First-principles data

Crystal  Symmetry  System  Method  Result
CoNiSi(100) surface  #62  slab thickness = 7.4 Å  PBEsol  specific surface energy 2.57 J m⁻²
tungsten disulfide  #194  ultrathin sheet, 4-layer-thick film  LDA  harmonic average of the effective mass of holes over crystal directions 0.631 m0